Calculated properties

Ga3PAs2 (I-4m2) | HSE06 | V/N 22.0 A^3/atom
PdRh6Fe (Pmm2) | HSE06 (remark: not the ground state; doubtful: it includes the strain energy of another functional's geometry) | E_form -0.10 eV atom⁻¹
NaGaAsH (P63mc) | r2SCAN | E_form -0.46 eV atom⁻¹
AuTi4Hf2Sb (Pm) | PBEsol | E_form -0.38 eV atom⁻¹
SnNi4Pt3 (C2/m) | PET-OMat-S (machine-learned potential) (remark: without LO-TO splitting) | highest Γ-point phonon frequency 228 cm⁻¹
HgCdBeTe3 (P3m1) | LDA | me* 0.06 m₀
Ti2V2C3 (R3m), at 6 GPa | r2SCAN (remark: doubtful: the average over energy may be far from the value at the Fermi level itself, and can even change the other way) | near-Fermi-level density of states (DOS, window half-width ≈ 0.2 eV) 0.414 states/eV per atom
ordered NbSnS3.5Se0.5 (P3m1) | optB86b-vdW | near-Fermi-level density of states (DOS, window half-width ≈ 0.4 eV) 0.342 states/eV per atom
Al2Pt3Mg3 (Immm) | r2SCAN | E_form -0.83 eV atom⁻¹
Al4CuPt2 (R-3m) | mBEEF (remark: doubtful: it includes the strain energy of another functional's geometry) | E_form -0.94 eV atom⁻¹
WVSiC3 (P3m1) | HSE12s | near-Fermi-level density of states (DOS, window half-width ≈ 0.2 eV) 0.289 states/eV per atom
ZnBeSeTe (Pmm2), (010) in-plane biaxial strain of -1% | r2SCAN | static dielectric constant κ 9.2